At the GGA-PBE level, the monoclinic In2Ge2O7(110) surface (5.3 Å thick layer) shows an E_vac − E_VBM of 7.40 eV.
According to r²SCAN+D3(BJ), a two-dimensional crystal of Bi2OS2 [P4/nmm, No. 129] (layer count 1) has an E_vac − E_VBM of 5.13 eV.
According to HSE06@PBE, the β-GaN(110) surface (8.0 Å thick layer) has an E_vac − E_VBM of 6.61 eV. Measurements on GaN (P63mc) find an ionisation energy of 7.5 eV (p-type; sum of electron affinity and band gap).
At the GGA-PBE level, the ordered AlP0.6Sb0.4(100) surface [I-4m2, No. 119] (4.1 Å thick layer) shows an E_vac − E_VBM of 5.09 eV.
According to HSE06@PBE, the In3AlGa2P3As3(10-10) surface [P31m, No. 157] (18.5 Å thick layer) has an E_vac − E_VBM of 5.12 eV.
According to GGA-PBE, the CaAl2PbSi(11-20) surface [P3m1, No. 156] (6.5 Å thick layer) has an E_vac − E_VBM of 3.94 eV.
According to rev-vdW-DF2, a two-dimensional crystal of rhombohedral BN (4-layer) (remark: doubtful) has an E_vac − E_VBM of 5.62 eV.
At the SCAN level, the (001) surface of rock-salt MgSe [Fm-3m] (5.4 Å film) shows an E_vac − E_VBM of 5.82 eV.